crystal, space group, theory, calculated direct band gap [eV]
SnKP, No. 186, GW (G0W0@PBE), 1.410